Calculated properties

We ran r²SCAN on Si_Ta in a-Ta40W35Si25 (sample mean, one value per site) (remark: not checked against measurements; a learned potential made the glass; only 2 sites gave a value; sites were chosen for an easy hop of the host's atom) and found that its vacancy exchange barrier with a neighboring Ta vacancy is 0.19 eV.
When Ga_Ta in a-Ta50C25N25 (sample mean, one value per site) is calculated with RPBE on r²SCAN geometries (remark: not checked against measurements; a learned potential made the glass; only 2 sites gave a value; sites were chosen for an easy hop of the host's atom), the vacancy exchange barrier with a neighboring Ta vacancy is 0.28 eV.
When B_Ta in a-Ta39Al14N47 (sample mean, one value per site) is calculated with PBEsol on r²SCAN geometries (remark: not checked against measurements; a learned potential made the glass; some hops don't start from their lowest state; sites were chosen for an easy hop of the host's atom), the vacancy exchange barrier with a neighboring Ta vacancy is 0.80 eV.
When P on Ta's site in amorphous Ta50N32O18 (mean over sites) is calculated with PBEsol on r²SCAN geometries (remark: not checked against measurements; a learned potential made the glass; other atoms move most in some hops; only 2 sites gave a value; sites were chosen for an easy hop of the host's atom), the vacancy exchange barrier with a neighboring Ta vacancy is 2.04 eV.